First-principles data

Q: What does LDA give for HfSnSe4 in P-3m1 (-1% biaxial strain in the (0001) plane)?
A: The energy relative to the unstrained cell is 2.304 meV/atom and the mean in-plane stress, positive in tension is -1.488 GPa.

Q: What does PBEsol give for ordered In0.4Ga0.6As in Imm2 (ε_biax = +2% in the (001) plane)?
A: The energy relative to the unstrained cell is 5.302 meV/atom and the mean in-plane stress, positive in tension is 1.730 GPa.

Task: estimate the PBEsol result for AlTi5 in Cmmm (ε_biax = +1.6% in the (001) plane).
Answer: energy relative to the unstrained cell 3.220 meV/atom and mean in-plane stress, positive in tension 2.016 GPa

Task: estimate the HSE06 result for Cu4Ge4Y3 in Immm (+1.5% [001] uniaxial strain).
Answer: energy relative to the unstrained cell 2.303 meV/atom and uniaxial stress, positive in tension 2.737 GPa

Q: What does r2SCAN give for Al3CoIrNiZr3 in P-6 (ε_biax = +2.4% in the (0001) plane) (remark: doubtful)?
A: The energy relative to the unstrained cell is 8.402 meV/atom.

Task: estimate the CHGNet 0.3.0 (machine-learned potential) result for Co5CuPt in I4mm (+0.75% shear, axes [110] and [001]).
Answer: energy relative to the unstrained cell 0.195 meV/atom and shear stress 0.699 GPa

Q: What does PBEsol give for Y2CuZn4Ga3 in P-4m2 (-2% biaxial strain in the (100) plane)?
A: The energy relative to the unstrained cell is 8.285 meV/atom and the mean in-plane stress, positive in tension is -3.848 GPa.

Task: estimate the PBEsol result for AuRuTi4 in P4/mmm (+2.4% [001] uniaxial strain) (remark: doubtful).
Answer: energy relative to the unstrained cell 2.744 meV/atom

Q: What does PET-OMat-S (machine-learned potential) give for Heusler Co2GeMn (ε_biax = -1.6% in the (001) plane)?
A: The energy relative to the unstrained cell is 4.399 meV/atom and the mean in-plane stress, positive in tension is -3.587 GPa.

Task: estimate the vdW-DF2 result for Ga2In5PSb6 in R3m (+2% (0001) biaxial strain, out-of-plane dimension fixed).
Answer: energy relative to the unstrained cell 6.256 meV/atom and mean in-plane stress, positive in tension 1.334 GPa

Q: What does r²SCAN+D3(BJ) give for C6H6N4O2 in P-1 (ε_biax = -3% in the (001) plane)?
A: The energy relative to the unstrained cell is 1.612 meV/atom and the mean in-plane stress, positive in tension is -0.988 GPa.

Task: estimate the PET-OMat-S (machine-learned potential) result for Ag3Se4Te in Cmmm (-0.5% [001] uniaxial strain) (remark: doubtful: the cells may differ in a second way, such as a distortion that only some of them made, so their differences needn't come from the stated change).
Answer: energy relative to the unstrained cell -5.216 meV/atom and uniaxial stress, positive in tension -0.145 GPa

Q: What does SevenNet-0 (machine-learned potential) give for Al3Ga4P3Sb4 in R3m (ε_biax = -0.8% in the (0001) plane)?
A: The energy relative to the unstrained cell is 0.875 meV/atom and the mean in-plane stress, positive in tension is -0.690 GPa.

Task: estimate the rev-vdW-DF2 result for Cl2O2Pb2Zn in C2/m (ε_biax = +3% in the (001) plane).
Answer: energy relative to the unstrained cell 9.917 meV/atom and mean in-plane stress, positive in tension 2.631 GPa

Task: estimate the MACE-MPA-0 (machine-learned potential) result for Al8IrNi2PtRh4 in Imm2 (-1.5% [001] uniaxial strain).
Answer: energy relative to the unstrained cell 1.920 meV/atom and uniaxial stress, positive in tension -3.001 GPa

Q: What does MACE-MPA-0 (machine-learned potential) give for Ga4Al2As3Sb3 in P3m1 (+3% biaxial strain in the (0001) plane)?
A: The energy relative to the unstrained cell is 15.90 meV/atom and the mean in-plane stress, positive in tension is 3.049 GPa.

Q: What does PET-OMat-S (machine-learned potential) give for ordered InP0.25Sb0.75 in R3m (-0.75% [0001] uniaxial strain)?
A: The energy relative to the unstrained cell is 0.481 meV/atom and the uniaxial stress, positive in tension is -0.581 GPa.

Q: What does r2SCAN give for ordered SnS0.25Se0.75 in C2/m (uniaxial strain ∥ [001]: -2.4%, transverse dimensions constant)?
A: The energy relative to the unstrained cell is 4.808 meV/atom and the uniaxial stress, positive in tension is -2.391 GPa.

Q: What does GFN1-xTB (tight binding) give for α-W (uniaxial strain ∥ [111]: -2.25%, transverse dimensions constant)?
A: The energy relative to the unstrained cell is 15.05 meV/atom and the uniaxial stress, positive in tension is -13.77 GPa.

Task: estimate the MACE-MPA-0 (machine-learned potential) result for Li7Pt in Fm-3m (ε_biax = +3% in the (001) plane).
Answer: energy relative to the unstrained cell 0.584 meV/atom and mean in-plane stress, positive in tension 0.099 GPa

Q: What does MACE-MPA-0+D3(BJ) (machine-learned potential) give for In2Se5 in Cc (-3% uniaxial strain along [100])?
A: The energy relative to the unstrained cell is 3.790 meV/atom and the uniaxial stress, positive in tension is -1.479 GPa.

Q: What does PET-OMat-S (machine-learned potential) give for CoNiCu4Al4 in Cm (-1% uniaxial strain along [001])?
A: The energy relative to the unstrained cell is 0.410 meV/atom and the uniaxial stress, positive in tension is -0.982 GPa.

Task: estimate the PET-OMat-S (machine-learned potential) result for B2 AgSc (+1% (001) biaxial strain, out-of-plane dimension fixed).
Answer: energy relative to the unstrained cell 1.966 meV/atom and mean in-plane stress, positive in tension 1.518 GPa

Q: What does r2SCAN give for ordered Hf0.25Ti0.75Se2 in C2/m (ε_biax = +1.5% in the (001) plane)?
A: The energy relative to the unstrained cell is 2.666 meV/atom and the mean in-plane stress, positive in tension is 1.358 GPa.

Task: estimate the SevenNet-l3i5 (machine-learned potential) result for Mg2O5Sc2 in P63/mmc (-1.5% [1-100] uniaxial strain).
Answer: energy relative to the unstrained cell 1.226 meV/atom and uniaxial stress, positive in tension -2.053 GPa

Task: estimate the EAM (force field) result for AlMo4Ti in C2/m (uniaxial strain ∥ [001]: +1.5%, transverse dimensions constant).
Answer: energy relative to the unstrained cell 3.232 meV/atom and uniaxial stress, positive in tension 4.209 GPa

Q: What does PET-OMat-S (machine-learned potential) give for Ba2MgAgAl4 in C2/m (-1.6% uniaxial strain along [010])?
A: The energy relative to the unstrained cell is 1.213 meV/atom and the uniaxial stress, positive in tension is -0.821 GPa.

Task: estimate the PET-OMat-S (machine-learned potential) result for CoFe3MnNi in P4mm (ε_biax = +0.8% in the (001) plane).
Answer: energy relative to the unstrained cell 0.491 meV/atom and mean in-plane stress, positive in tension 0.866 GPa

Q: What does PBEsol give for Hg4Zn3Se2Te5 in R3m (+1.5% shear strain between [1-100] and [0001])?
A: The energy relative to the unstrained cell is 0.327 meV/atom and the shear stress is 0.234 GPa.

Task: estimate the CHGNet 0.3.0+D3(BJ) (machine-learned potential) result for AlGaO7Zn4 in P63/mmc (ε_biax = -3% in the (0001) plane).
Answer: energy relative to the unstrained cell 20.32 meV/atom and mean in-plane stress, positive in tension -10.20 GPa

Q: What does PET-MAD-S 1.6 (machine-learned potential) give for CdMg2Se4Sn in C2/m (ε_biax = +1.5% in the (010) plane)?
A: The energy relative to the unstrained cell is 3.621 meV/atom and the mean in-plane stress, positive in tension is 1.675 GPa.

Q: What does r²SCAN+D3(BJ) give for C5H5NTe3 in P-1 (ε_biax = +2.4% in the (001) plane)?
A: The energy relative to the unstrained cell is 0.894 meV/atom and the mean in-plane stress, positive in tension is 0.295 GPa.